First-principles data

a-SiO2 (4.1 OH/nm²), band of the antisymmetric Si-O stretch of O bonded to C and Si (mixed with the O-C stretch of CH3 bonded to O; one mode per cell) at the reacting site after the step O-H* + Si(nPr)(OMe)3 → O-Si(OMe)3* + C3H8, cell covering 1.5 square nanometres | DFT (PBEsol) (remark: not checked against measurements; one small patch, and a learned potential made the glass; the product may have lower forms) | infrared intensity (per cell, field normal to the surface) 66 km/mol
MgZn3Se4 in P-43m, Li on Zn's site, an ordered alloy | DFT (r2SCAN) | unpaired electrons (charge 0) 1 | unpaired electrons (charge -1) 0.0
Sb 5-atom cluster supported on TiN(111) with a complete F layer occupying the next layer of N sites, most stable three-dimensional or standing geometry | r2SCAN+rVV10 (remark: an idealized termination) | shortest Sb-Sb distance within the cluster 2.80 Å | shortest distance to a surface F atom 3.39 Å | net Bader charge on the cluster 0.10 e | net Hirshfeld spin moment on the cluster 1.0 μB | adhesion energy against the free cluster frozen in this shape (positive if bound) 0.58 eV
Rh(111) (clean), band of the symmetric Rh-C stretch of CH3 bonded to two Rh (one mode per cell) at the reacting site after the step AlMe3 → AlMe2* + Me*, cell covering 1.0 square nanometres | r2SCAN+rVV10 (remark: not checked against measurements; the product may have lower forms) | infrared intensity (per cell, field normal to the surface) 0.2 km/mol
F-covered Ge(110) with one adatom bound to each topmost Ge, etch step (*Ge)GeF3 + *Ge-F → *Ge + *Ge + GeF4(g) (GeF4 leaving, with a neighbour's F; once the site has reacted with 2 F2), computational cell spanning 1.36 nm² in the surface plane | HSE06-D3(BJ)//r2SCAN+rVV10 with a ωB97M-V cluster correction (remark: not checked against measurements; may include the relief of strain in an etched pit; other bonds change too) | reaction energy (to the adsorbed products, before desorption) 0.86 eV
alpha-GaN, interstitial Pt atom, charge +3, spin 1/2, about C1 symmetry, nucleus: Ga with 4 N at 1.82 to 2.09 Å and 1 Pt at 2.40 Å, 2.4 Å from the atom with the most spin | r2SCAN on HSE06 geometries (remark: this charge is never the stable one) | quadrupole coupling eQVzz/h of ⁶⁹Ga -59.2 MHz | net spin on the atom (in its Voronoi cell) -0.003 electrons
amorphous In-Ga-Zn-O (In:Ga:Zn = 2:3:1), In atom (bonded to 5 O; 3.18 Å from the defect) at interstitial H (charge -1; as H on metal; nearest metals In at 1.8 Å, In at 2.1 Å, Ga at 2.7 Å, Ga at 2.8 Å and In at 3.2 Å) | DFT (r2SCAN) (remark: not checked against measurements; a learned potential made the glass; the structure isn't a minimum in HSE06; usually not the lowest form at this charge; includes a lasting rearrangement of the glass; without the cell's charged background, about 0.2 eV higher per unit of positive charge; with the core hole its sign may differ) | initial-state In 1s binding-energy shift (relative to its element's mean in the defect-free film) 0.23 eV | initial-state In 1s binding-energy shift (relative to the same atom without the defect) 0.05 eV
substrate-free TiO2 film (tetragonal rutile, P42/mnm) with (110) orientation and 6 layers of cations, dopants in the second cation layer: 2 La for Ti and 1 O vacancy in a bare 2×1 cell of 38 Å² | r2SCAN+rVV10 (remark: not checked against measurements) | mean change on doping in the bond vectors of cation layer 1 (counted from the face near the dopants) 0.23 Å | mean change on doping in the bond vectors of cation layer 2 (counted from the face near the dopants) 1.14 Å | mean change on doping in the bond vectors of cation layer 3 (counted from the face near the dopants) 0.25 Å | mean change on doping in the bond vectors of cation layer 4 (counted from the face near the dopants) 0.10 Å | mean change on doping in the bond vectors of cation layer 5 (counted from the face near the dopants) 0.02 Å | mean change on doping in the bond vectors of cation layer 6 (counted from the face near the dopants) 0.01 Å
reaction Mo(PhEt)2* → Mo(PhEt)* + PhEt* on Mo(110) precovered with 9.1 NH per nm², 1.75 nm² cell, PhEt: ethylbenzene | harmonic transition-state theory on optB88-vdW//rev-vdW-DF2 (remark: the same calculation in rev-vdW-DF2 missed its lab check on clean surfaces' barriers; the program warned about an electronic state; the layer has a lower arrangement that the search missed; the path may rise further; only an estimate, as no saddle converged; may be too fast, as any rise to the separated fragments isn't counted) | log10 of the forward rate constant in s⁻¹ (200 °C) -4.3 | log10 of the forward rate constant in s⁻¹ (300 °C) -1.3 | log10 of the forward rate constant in s⁻¹ (400 °C) 0.8
an interstitial O2 molecule in amorphous Ga-Zn oxide (Ga:Zn = 1:1) | hybrid DFT (HSE06) (remark: a learned potential made the glass; not checked against measurements, and a related check on crystals missed) | standard deviation over sites beside voids of the effective correlation energy U 0.48 eV
initially bare ZrN(100), after adsorbing 7.2 S per nm², 0.84 nm² cell | r2SCAN+rVV10 (remark: a rebuilt layer, which a real surface needn't reach; the slab may be too thin) | mean Bader charge before the modification (surface Zr bonded to 1 S of the added atoms) 1.99 e | mean Bader charge after the modification (surface Zr bonded to 1 S of the added atoms) 2.33 e | mean length of the intact back bonds to N before the modification (surface Zr bonded to 1 S of the added atoms) 2.268 Å | mean length of the intact back bonds to N after the modification (surface Zr bonded to 1 S of the added atoms) 2.258 Å
HfSiO4 in I41/amd, N-for-O substitution, overall spin moment 1 μB when the defect charge is 0, 0 μB when it is -1 | DFT (r2SCAN) (remark: such values missed their lab check) | emission width at 0 K (electron capture at charge 0) 0.56 eV
Al in Fm-3m, randomly distributed substitutional Ta on Al sites, defect-to-lattice-site ratio 2.9:100 | DFT (PBEsol) | typical distance from Ta to the nearest Ta 4.41 Å | typical distance from Ta to the nearest Al 2.79 Å | typical distance from Al to the nearest Al 2.81 Å
hydroxylated α-Al2O3(0001), with 15.3 bridging OH per nm², C atom (in C4H13AlN; bonded to 3 H and C) of the adsorbed product of the step O-H* + AlH3(NEtMe2) → O-AlH2(NEtMe2)* + H2, coverage 0.73 per nm² | PBEsol ΔSCF on r2SCAN+rVV10 geometries (remark: its lab check passed, but had no case like this; the product may have lower forms) | core-level C 1s binding energy (from the vacuum level of the adsorbate-free surface, calibrated to one measured line) 289.44 eV
amorphous In-Ga-Zn-O (In:Ga:Zn = 2:1:2), Zn atom (bonded to 5 O at 1.96 to 2.20 Å), pristine structure from quench run 7 | HSE06 on r2SCAN geometries (remark: such values missed their lab check; a learned potential made the glass) | quadrupole coupling C_Q of ⁶⁷Zn 10.9 MHz
formation of GeH3SiH2Cl from GeH4 and SiHCl via gas-phase insertion | transition-state theory with Eckart tunneling on ωB97M-V//ωB97X-D3(BJ) (remark: this method missed its lab check on rates; a lower saddle may exist; may be far slower at low pressure) | log10 of the reaction probability per collision (100 °C, high-pressure limit) -6.2 | log10 of the reaction probability per collision (200 °C, high-pressure limit) -5.7 | log10 of the reaction probability per collision (300 °C, high-pressure limit) -5.3 | log10 of the reaction probability per collision (400 °C, high-pressure limit) -5.0